Within HSE06, K$_2$HgSe [Fm$\bar{3}$m] is found to have a calculated smallest direct gap of 2.434 eV.

Within HSE06, cubic Ca$_2$Ge ((001) plane strained biaxially by +0.75%) is found to have a calculated smallest direct gap of 1.070 eV.